First-principles data

When unstrained SnS2 (P-3m1) is measured, the bulk modulus is 27.9 GPa. We ran PBE+D3(BJ) on 2H-SnS2 ((0001) biaxial strain, ε = +0.5%) and found that its bulk modulus is 35 GPa.
We ran DFT (LDA) on cubic TaCu2Ga (space group Fm-3m) and found that its Poisson's ratio (Hill average) is 0.425.